Calculated properties

1. GeInSbSe₄ (#119): GGA-PBE (remark: doubtful) density of states within about 0.2 eV of the Fermi energy 0.145 states/eV per atom
2. TiSiO₄ (titanium orthosilicate) (#65), biaxially strained by +1% in the (001) plane: r²SCAN effective mass of electrons 0.90 m_e